Computed values

Q: What does harmonic transition-state theory on rev-vdW-DF2 give for the Al(CH3)Br2* fragmentation step giving AlBr2* + CH3* on an Mo(111) slab (remark: this method missed its lab check on barriers)?
A: The log10 k_fwd (s⁻¹) at 200 °C is 7.0, the log10 k_fwd (s⁻¹) at 300 °C is 8.0, the log10 k_fwd (s⁻¹) at 400 °C is 8.6, the base-10 logarithm of the per-site reverse rate constant in s⁻¹ at 300 °C and unit coverages is 8.3 and the common logarithm of the reaction probability per molecule striking the surface from the gas at 300 °C is 0.0.

Q: What does harmonic transition-state theory on RPBE//rev-vdW-DF2 give for CHCNH2* dissociation to CCNH2* + H* at the (0001) surface of cobalt?
A: The log10 k_fwd (s⁻¹) at 200 °C is 3.9, the log10 k_fwd (s⁻¹) at 300 °C is 5.6, the log10 k_fwd (s⁻¹) at 400 °C is 6.9, the base-10 logarithm of the per-site reverse rate constant in s⁻¹ at 300 °C and unit coverages is 7.6 and the common logarithm of the reaction probability per molecule striking the surface from the gas at 300 °C is 0.0.

Q: What does harmonic transition-state theory on rev-vdW-DF2 give for the reaction Ti(N(CH3)2)2* + H* → Ti(N(CH3)2)* + HN(CH3)2* on Si-terminated C54-TiSi2(111) (remark: this method missed its lab check on barriers; the saddle is only one stage's, and another may be higher; DFT didn't follow the whole path)?
A: The log10 of the forward rate coefficient in s⁻¹ per surface site at 200 °C, for unit coverages of the reactants is 3.2, the log10 of the forward rate coefficient in s⁻¹ per surface site at 300 °C, for unit coverages of the reactants is 5.1, the log10 of the forward rate coefficient in s⁻¹ per surface site at 400 °C, for unit coverages of the reactants is 6.5 and the base-10 logarithm of the per-site reverse rate constant in s⁻¹ at 300 °C and unit coverages is 5.9.

Q: What does harmonic transition-state theory on rev-vdW-DF2 give for the loss of one CH3CH(CH2)CH3 ligand from Al(CH3CH(CH2)CH3)2Cl* to form Al(CH3CH(CH2)CH3)Cl* and CH3CH(CH2)CH3* on aluminum-terminated Al3Ti(110) (remark: this method missed its lab check on barriers; the saddle has no imaginary mode on a rigid slab)?
A: The log10 k_fwd (s⁻¹) at 200 °C is 10.6, the log10 k_fwd (s⁻¹) at 300 °C is 10.9, the log10 k_fwd (s⁻¹) at 400 °C is 11.1, the base-10 logarithm of the per-site reverse rate constant in s⁻¹ at 300 °C and unit coverages is 8.4 and the common logarithm of the reaction probability per molecule striking the surface from the gas at 300 °C is 0.0.

Q: What does harmonic transition-state theory on rev-vdW-DF2 give for the reaction CH* → C* + H* on Si-terminated IrSi(011) (axes b < a < c) (remark: this method missed its lab check on barriers; the surface itself rearranges)?
A: The log10 k_fwd (s⁻¹) at 200 °C is -0.7, the log10 k_fwd (s⁻¹) at 300 °C is 1.7, the log10 k_fwd (s⁻¹) at 400 °C is 3.5 and the base-10 logarithm of the per-site reverse rate constant in s⁻¹ at 300 °C and unit coverages is 6.8.

Q: What does harmonic transition-state theory on RPBE//rev-vdW-DF2 give for RhCl(CO)2* dissociation into RhCl(CO)* and CO* on Cl-precovered Rh(111) (6.0 Cl/nm²) (lateral cell area: 1.01 nm²) (remark: an adsorbed state may be short-lived; may be too fast, as any rise to the separated fragments isn't counted)?
A: The log10 k_fwd (s⁻¹) at 200 °C is 7.2, the log10 k_fwd (s⁻¹) at 300 °C is 8.2 and the log10 k_fwd (s⁻¹) at 400 °C is 8.9.

Q: What does harmonic transition-state theory on r2SCAN+rVV10//rev-vdW-DF2 give for splitting of chemisorbed CH2CHCHC into adsorbed CHCHCHC and a hydrogen adatom on Si-terminated Mo3Si(110) (remark: the same calculation in rev-vdW-DF2 missed its lab check on barriers)?
A: The log10 k_fwd (s⁻¹) at 200 °C is 5.1, the log10 k_fwd (s⁻¹) at 300 °C is 6.4, the log10 k_fwd (s⁻¹) at 400 °C is 7.4 and the base-10 logarithm of the per-site reverse rate constant in s⁻¹ at 300 °C and unit coverages is 7.7.

Task: estimate the harmonic transition-state theory on r2SCAN+rVV10//rev-vdW-DF2 result for dissociation of adsorbed H2 into 2 adsorbed H atoms on Al/Ir-terminated IrAl(110) (remark: the same calculation in rev-vdW-DF2 missed its lab check on barriers; it probably has a faster way to split; the saddle is mainly another motion than the bond's breaking).
Answer: log10 k_fwd (s⁻¹) at 200 °C 11.0, log10 k_fwd (s⁻¹) at 300 °C 11.0, log10 k_fwd (s⁻¹) at 400 °C 11.1, base-10 logarithm of the per-site reverse rate constant in s⁻¹ at 300 °C and unit coverages 0.7 and common logarithm of the reaction probability per molecule striking the surface from the gas at 300 °C -0.6

Task: estimate the harmonic transition-state theory on optB88-vdW//rev-vdW-DF2 result for the reaction Ru(C2H5)Cp(CO)2* + O* → Ru(CH3CH)Cp(CO)2* + OH* on Ru(0001) precovered with 7.5 O per nm² (supercell area of 1.59 nm²) (remark: the same calculation in rev-vdW-DF2 missed its lab check on clean surfaces' barriers; an adsorbed state may be short-lived; may be too fast, as any rise to the separated fragments isn't counted).
Answer: log10 of the forward rate coefficient in s⁻¹ per surface site at 200 °C, for unit coverages of the reactants 1.6, log10 of the forward rate coefficient in s⁻¹ per surface site at 300 °C, for unit coverages of the reactants 3.6 and log10 of the forward rate coefficient in s⁻¹ per surface site at 400 °C, for unit coverages of the reactants 4.9

Task: estimate the harmonic transition-state theory on r2SCAN+rVV10//rev-vdW-DF2 result for CHNH2(ads) → CNH2(ads) + H(ads) on Si-terminated tetragonal MoSi2(112) (remark: the same calculation in rev-vdW-DF2 missed its lab check on barriers; the surface itself rearranges).
Answer: log10 k_fwd (s⁻¹) at 200 °C 3.7, log10 k_fwd (s⁻¹) at 300 °C 5.5 and log10 k_fwd (s⁻¹) at 400 °C 6.7

Q: What does harmonic transition-state theory on r2SCAN+rVV10//rev-vdW-DF2 give for the reaction CH3C(O)NCH2* → CH3C(O)NCH* + H* on Ni(111) (remark: the same calculation in rev-vdW-DF2 missed its lab check on barriers)?
A: The log10 k_fwd (s⁻¹) at 200 °C is 7.1, the log10 k_fwd (s⁻¹) at 300 °C is 8.2, the log10 k_fwd (s⁻¹) at 400 °C is 8.9, the base-10 logarithm of the per-site reverse rate constant in s⁻¹ at 300 °C and unit coverages is 7.9 and the common logarithm of the reaction probability per molecule striking the surface from the gas at 300 °C is 0.0.

Q: What does harmonic transition-state theory on optB88-vdW//rev-vdW-DF2 give for Al(N(CH3)2)* → Al* + N(CH3)2* on Al/Co-terminated CoAl(110) (remark: the same calculation in rev-vdW-DF2 missed its lab check on barriers)?
A: The log10 k_fwd (s⁻¹) at 200 °C is -1.1, the log10 k_fwd (s⁻¹) at 300 °C is 1.1, the log10 k_fwd (s⁻¹) at 400 °C is 2.6 and the base-10 logarithm of the per-site reverse rate constant in s⁻¹ at 300 °C and unit coverages is 8.6.

Task: estimate the harmonic transition-state theory on optB88-vdW//rev-vdW-DF2 result for the breakup of adsorbed Al(CH3CH(CH2)CH3)I into surface-bound AlI and CH3CH(CH2)CH3 fragments on the Al/Sc-terminated (111) face of Al3Sc (remark: the same calculation in rev-vdW-DF2 missed its lab check on barriers).
Answer: log10 k_fwd (s⁻¹) at 200 °C -0.3, log10 k_fwd (s⁻¹) at 300 °C 1.9, log10 k_fwd (s⁻¹) at 400 °C 3.5 and base-10 logarithm of the per-site reverse rate constant in s⁻¹ at 300 °C and unit coverages 6.5

Q: What does harmonic transition-state theory on r2SCAN+rVV10//rev-vdW-DF2 give for the reaction CH3C(O)2CHC(CH3)O* → acac* + O* on Cu(111) (acac: acetylacetonate) (remark: the same calculation in rev-vdW-DF2 missed its lab check on barriers)?
A: The log10 k_fwd (s⁻¹) at 200 °C is 10.2, the log10 k_fwd (s⁻¹) at 300 °C is 10.8, the log10 k_fwd (s⁻¹) at 400 °C is 11.2 and the base-10 logarithm of the per-site reverse rate constant in s⁻¹ at 300 °C and unit coverages is 6.6.

Q: What does harmonic transition-state theory on r2SCAN+rVV10//rev-vdW-DF2 give for the reaction Ta(NH3)* → Ta* + NH3* on N-terminated ε-TaN(10-11) (remark: the same calculation in rev-vdW-DF2 missed its lab check on barriers)?
A: The log10 k_fwd (s⁻¹) at 200 °C is -0.8, the log10 k_fwd (s⁻¹) at 300 °C is 1.4, the log10 k_fwd (s⁻¹) at 400 °C is 3.0 and the base-10 logarithm of the per-site reverse rate constant in s⁻¹ at 300 °C and unit coverages is 2.0.

Task: estimate the harmonic transition-state theory on rev-vdW-DF2 result for the surface reaction SiHF2_ads → SiHF_ads + F_ads on CoSi(100), Co/Si termination (remark: this method missed its lab check on barriers).
Answer: log10 k_fwd (s⁻¹) at 200 °C 5.6, log10 k_fwd (s⁻¹) at 300 °C 6.9, log10 k_fwd (s⁻¹) at 400 °C 7.7 and base-10 logarithm of the per-site reverse rate constant in s⁻¹ at 300 °C and unit coverages 11.5

Q: What does harmonic transition-state theory on optB88-vdW//rev-vdW-DF2 give for splitting of chemisorbed SiCl2I2 into adsorbed SiCl2I and an iodine adatom on Si-terminated NiSi2(111) (remark: the same calculation in rev-vdW-DF2 missed its lab check on barriers)?
A: The log10 k_fwd (s⁻¹) at 200 °C is 8.8, the log10 k_fwd (s⁻¹) at 300 °C is 9.4, the log10 k_fwd (s⁻¹) at 400 °C is 9.9, the base-10 logarithm of the per-site reverse rate constant in s⁻¹ at 300 °C and unit coverages is -1.6 and the common logarithm of the reaction probability per molecule striking the surface from the gas at 300 °C is -1.9.

Task: estimate the harmonic transition-state theory on RPBE//rev-vdW-DF2 result for CHNH2(ads) → CNH2(ads) + H(ads) on Si-terminated PtSi(011) (axes b < a < c).
Answer: log10 k_fwd (s⁻¹) at 200 °C -4.1, log10 k_fwd (s⁻¹) at 300 °C -1.2 and log10 k_fwd (s⁻¹) at 400 °C 0.9

Q: What does harmonic transition-state theory on optB88-vdW//rev-vdW-DF2 give for the surface reaction CHNCH_ads → HCN_ads + CH_ads on CoSi2(111), Si termination (remark: the same calculation in rev-vdW-DF2 missed its lab check on barriers)?
A: The log10 k_fwd (s⁻¹) at 200 °C is 1.8, the log10 k_fwd (s⁻¹) at 300 °C is 3.7, the log10 k_fwd (s⁻¹) at 400 °C is 5.1 and the base-10 logarithm of the per-site reverse rate constant in s⁻¹ at 300 °C and unit coverages is 7.3.

Q: What does harmonic transition-state theory on RPBE//rev-vdW-DF2 give for the CHCHCCH* + O* → CHCCHC* + OH* step on the (211) surface of Ir?
A: The log10 of the forward rate coefficient in s⁻¹ per surface site at 200 °C, for unit coverages of the reactants is 1.1, the log10 of the forward rate coefficient in s⁻¹ per surface site at 300 °C, for unit coverages of the reactants is 3.3, the log10 of the forward rate coefficient in s⁻¹ per surface site at 400 °C, for unit coverages of the reactants is 4.8 and the base-10 logarithm of the per-site reverse rate constant in s⁻¹ at 300 °C and unit coverages is 4.4.

Q: What does harmonic transition-state theory on RPBE//rev-vdW-DF2 give for the reaction CH3C(CH2)CH3* → CH3C(CH2)CH2* + H* on W(110)?
A: The log10 k_fwd (s⁻¹) at 200 °C is 7.8, the log10 k_fwd (s⁻¹) at 300 °C is 8.7, the log10 k_fwd (s⁻¹) at 400 °C is 9.4, the base-10 logarithm of the per-site reverse rate constant in s⁻¹ at 300 °C and unit coverages is 1.2 and the common logarithm of the reaction probability per molecule striking the surface from the gas at 300 °C is -4.5.

Task: estimate the harmonic transition-state theory on optB88-vdW//rev-vdW-DF2 result for splitting of chemisorbed CH3CH2CH2 into adsorbed CH3CHCH2 and a hydrogen adatom on Al-terminated RuAl(100) (remark: the same calculation in rev-vdW-DF2 missed its lab check on barriers).
Answer: log10 k_fwd (s⁻¹) at 200 °C 3.2, log10 k_fwd (s⁻¹) at 300 °C 4.9, log10 k_fwd (s⁻¹) at 400 °C 6.1 and base-10 logarithm of the per-site reverse rate constant in s⁻¹ at 300 °C and unit coverages 7.4

Task: estimate the harmonic transition-state theory on optB88-vdW//rev-vdW-DF2 result for splitting of chemisorbed SiCl4 into adsorbed SiCl3 and a chlorine adatom on Si-terminated NbSi2(10-12) (remark: the same calculation in rev-vdW-DF2 missed its lab check on barriers).
Answer: log10 k_fwd (s⁻¹) at 200 °C 7.1, log10 k_fwd (s⁻¹) at 300 °C 8.0, log10 k_fwd (s⁻¹) at 400 °C 8.6, base-10 logarithm of the per-site reverse rate constant in s⁻¹ at 300 °C and unit coverages -1.1 and common logarithm of the reaction probability per molecule striking the surface from the gas at 300 °C -3.6

Task: estimate the harmonic transition-state theory on optB88-vdW//rev-vdW-DF2 result for the reaction Ni(cyclo[CCHCHCHCH])* → Ni* + cyclo[CCHCHCHCH]* on Ni/Si-terminated NiSi(111) (remark: the same calculation in rev-vdW-DF2 missed its lab check on barriers; the saddle is mainly another motion than the bond's breaking).
Answer: log10 k_fwd (s⁻¹) at 200 °C 4.7, log10 k_fwd (s⁻¹) at 300 °C 6.2, log10 k_fwd (s⁻¹) at 400 °C 7.2 and base-10 logarithm of the per-site reverse rate constant in s⁻¹ at 300 °C and unit coverages 7.4